DFT results

| crystal | symmetry | case | functional | remark | result |
|---|---|---|---|---|---|
| Ba5TaNb3O15 | P3m1 | - | MACE-MPA-0 (machine-learned potential) | - | mean atomic volume 15 Å^3/atom |
| Pd3S2 | R32 | (10-11) surface, 17.5 Å film | TM | - | work function φ 4.8 eV |
| RbMnO6I | P312 | - | r²SCAN | - | unit cell dimension a 5.034 angstrom; unit-cell parameter c 6.395 angstrom |
| CoAsTe(001) slab | P2_13 | t_film = 5.9 Å | MACE-MPA-0 (machine-learned potential) | - | surface formation energy 0.6 J/m2 |
| magnesium sulfide(101) slab | P4_2/mnm | t_film = 10.5 Å | LDA (VWN) | doubtful: it includes the strain energy of another functional's geometry | surface formation energy 0.7 J/m2 |
| sodium permanganate | P2_1/c | Mn-site Fe, 1 out of 4 | HSE | - | unit cell dimension a 5.993 angstrom; lattice parameter b 8.618 angstrom; unit-cell parameter c 8.866 angstrom; doped-site bond distance d_avg, averaged over the 4 nearest neighbours 1.612 angstrom; lattice volume change on a per-atom basis -0.372 % |
| WRh4Pt4 | I4/mmm | (001) surface, 5.8 Å film | DFT-LDA | - | mean density of states in a window of roughly ±0.2 eV centred on E_F 1.229 states/eV per atom |
| Li2CaI4(110) slab | C2/m | t_film = 13.0 Å | TASK | - | ionization energy 6.9 eV |
| BeZnSi2P4 | I-4 | - | TPSSh | - | computed maximum gap around the Fermi energy 1.891 eV; computed gap between the highest occupied and lowest unoccupied levels 1.891 eV |
| delta-Pd2Al3 | P-3m1 | Ga substituting for Pd, 1 in 12 | r²SCAN | - | mean density of states in a window of roughly ±0.4 eV centred on E_F 0.206 states/eV per atom |
| NbV2 | Fd-3m | Ti substituting for Nb, 1 in 8 | GGA-PBEsol | - | substitutional energy 0.3 eV |
| Hf2ZrTiSe8 | P3m1 | neutral F interstitial, 36-atom cell, from the pure elements | r²SCAN | doubtful: it includes the strain energy of another functional's geometry | formation energy E_f -1.5 eV |
| NbMnRuIr | F-43m | neutral Ir on the Ru site, 32-atom supercell | PBEsol+DMFT | - | largest paramagnetic-state d-shell local moment at long times 3.909 μ_B; largest equal-time local magnetic moment of any d shell 4.016 μ_B |
| In6ReSe7 | P1 | well-separated dopants | HSE | - | computed maximum gap around the Fermi energy 0.870 eV; computed gap between the highest occupied and lowest unoccupied levels 0.870 eV |
| Mg3Be3NiO8 | C2/m | - | PBEsol+U | - | mean atomic volume 8 Å^3/atom |
| MgMnRhPt(110) slab | F-43m | t_film = 4.3 Å | PBEsol+SOC | - | computed bandgap energy 0.0 eV |
| ordered Hf0.5Ti0.5VN2(11-20) slab | R3m | t_film = 7.5 Å | r²SCAN | - | work function φ 3.3 eV |
| perovskite Ti3AlC | - | Ti-site Zr, 1 out of 24 | BEEF-vdW | - | mean density of states in a window of roughly ±0.4 eV centred on E_F 0.711 states/eV per atom |
| Pb4SnS5 | C2/m | S-site As (next to 5 Pb and 1 Sn), 1 out of 15 | r²SCAN | doubtful | substitutional energy 1.2 eV |
| Mg3RuO6 | R-3 | Ru-site Mn (site 2 of 2), 1 out of 4 | HSE | doubtful: it includes the strain energy of another functional's geometry | substitutional energy 0.0 eV |
| Nb2Co3Ag | Ama2 | neutral Nb on the Ag site, 36-atom supercell | r²SCAN | - | mean density of states in a window of roughly ±0.4 eV centred on E_F 1.068 states/eV per atom; electron spin polarization in an energy window around E_F -11.28 %; total spin moment per cell 21.01 μ_B; largest single-site spin moment (m_max) 1.493 μ_B |
| ordered Zr0.5Ti0.5PtSi | R3m | neutral Pt-site vacancy (next to 4 Si, 3 Ti and 1 Zr), 24-atom supercell, referenced to the pure elements | r²SCAN | - | formation energy E_f 3.8 eV |
| Al5Si | P-62m | - | DFT-LDA | - | mean atomic volume 16 Å^3/atom |
| Sb2S2Te | R-3m | sheet, 3-layer stack | r²SCAN+D4 | - | energy of cleavage 0.3 J/m2 |
| HgZn2Se2Te(11-20) slab | P3m1 | t_film = 8.4 Å | HISS | - | ionization energy 6.3 eV |
| Ba2Ta2O7 | Cmcm | Ba-site Cs (12-fold site), 1 out of 8 | r²SCAN+D3(BJ) | - | substitutional energy 6.0 eV |
| ZrPt2Se5Te | Cm | sheet, 1 layer | HSE06+D3 | - | computed bandgap energy 1.3 eV |
| LaCuNiGe2(100) slab | P4/nmm | t_film = 4.2 Å | r²SCAN+rVV10 | - | mean density of states in a window of roughly ±0.2 eV centred on E_F 0.446 states/eV per atom |
| Hf2VC3(10-10) slab | P-3m1 | t_film = 8.2 Å | v2-sregTM | - | work function φ 3.4 eV |
| Ta8Sn | I4/mmm | (100) surface, 14.7 Å film | r²SCAN+SOC | - | mean density of states in a window of roughly ±0.2 eV centred on E_F 1.017 states/eV per atom |
| HfSeH2 | R-3m | sheet, 3 layers | rVV10 | - | energy of cleavage 0.4 J/m2 |
| Cs2CuAs | Cmcm | - | HSE | - | shear modulus (VRH average) 4.80 GPa; Hill-averaged Young's modulus 13.18 GPa; Voigt-Reuss-Hill Poisson ratio ν_VRH 0.372; speed of sound (longitudinal, polycrystalline) 2.236 km s⁻¹; shear sound speed (polycrystalline) 1.008 km s⁻¹; elastic Debye temperature θ_D 103.0 K |